DFT results

formula & system & theory & result \\
\hline
beta-SiC & manganese on the silicon site, 3C polytype, charge -1, spin 2, about Cs symmetry & PBEsol on HSE06 geometries & net spin on all the C atoms 0.28 electrons; net spin on all the Mn atoms 3.04 electrons; net spin on all the Si atoms 0.68 electrons \\
diamond (C) & lithium substitutional, charge -1, spin 1, about Cs symmetry & HSE06 hybrid DFT & net spin on all the C atoms 1.81 electrons; net spin on all the Li atoms 0.19 electrons \\